HgInAlO4 (R3m) by MACE-MPA-0 (machine-learned potential) -> V/N 12.9 A^3/atom
hexagonal Nb4VS8 (P6_3/mmc, hexagonal), neutral Nb-site vacancy (v_Nb) (site 2 of 2), 26-atom supercell, referenced to the pure elements by SevenNet-l3i5 (machine-learned potential) -> formation energy 4.95 eV
cubic BaB6 (barium hexaboride) (Pm-3m, cubic) by PBEsol -> calculated energy gap between occupied and unoccupied states 0.000 eV
trigonal Ga2AlAs3(11-20) slab (P3m1, trigonal), 10.1 Å thick film by PBEsol -> specific surface energy 0.74 J m⁻²
trigonal NbSiC2 (P3m1, trigonal) by PET-OMat-S (machine-learned potential) -> bulk modulus B 186 GPa
triclinic Pt3AuAg (P-1, triclinic) by PET-OMat-S (machine-learned potential) -> bulk modulus B 176 GPa
monoclinic VSn2S2Se4 (C2/m, monoclinic), 2D sheet, N = 2 layers by PBE+D3(BJ) (remark: doubtful: the cells may differ in a second way, such as a distortion that only some of them made, so their differences needn't come from the stated change) -> cleavage energy Ecl 0.40 J m⁻²
monoclinic Sr3Zn6Sb2As4 (C2/m, monoclinic) by PW91 -> V/N 24.7 A^3/atom
rhombohedral AsSbSe2Te (R3m, rhombohedral), 2D sheet, 1L nanosheet by HSE06@PBE (remark: doubtful) -> electron affinity χ 4.36 eV
monoclinic ordered K3AuSi1.5Ge2.5 (Pm, monoclinic) by r2SCAN -> density ρ 3.735 g/cc, average nearest-neighbor distance 2.792 angstrom, a 6.021 angstrom, b-axis lattice constant 11.89 angstrom, length of lattice vector c 6.681 angstrom, interaxial angle β in the conventional cell 90.04 deg
β-indium monoselenide, neutral In-site vacancy (VIn), 32-atom supercell by HSE06 (remark: doubtful) -> total spin moment ms of the cell 0.500 Bohr magnetons, largest on-site spin moment 0.035 Bohr magnetons
CdZnTe2 (I-42d) by PBE+D4 -> calculated direct band gap 0.953 eV
TiS2 (I41/amd), neutral Ti vacancy, 24-atom cell, S-rich by LDA (remark: doubtful: it includes the strain energy of another functional's geometry) -> formation energy 2.73 eV
orthorhombic NiSi (nickel monosilicide) (Pmmn, orthorhombic), (001)-oriented surface, 4.7 Å thick film by r2SCAN -> DOS within ~0.2 eV of EF 0.348 states/eV per atom
trigonal NiAuSn2(11-20) slab (P-3m1, trigonal), 8.4 Å thick film by LDA -> DOS within ~0.2 eV of EF 0.729 states/eV per atom
rock salt titanium nitride(110) slab (Fm-3m, cubic), 5.9 Å thick film by PBEsol -> specific surface energy 3.05 J m⁻²